DFT results

Compound & System & Functional & Result \\
\hline
[Cr(C2H3N3)(OH)(H2O)4]²⁺ in aqueous solution & octahedral, quartet, ligand bound by 1 ring N, protonated at ring N; ligand, in any protonation state: 1,2,4-triazole & B3LYP-D4/C-PCM with no outer waters & Cr–N(ring) distance 2.043 Å; d(Cr–OH) 1.857 Å; shortest chromium–water bond length 2.028 Å; largest Cr–Ow bond distance 2.076 Å \\
aqueous [Cr(C3H4N2)(H2O)5]³⁺ & octahedral, quartet, ligand bound by 1 ring N, protonated at ring N; ligand, in any protonation state: pyrazole & B3LYP-D4/C-PCM with no outer waters & Cr–N(ring) distance 2.009 Å; shortest chromium–water bond length 1.995 Å; largest Cr–Ow bond distance 2.018 Å \\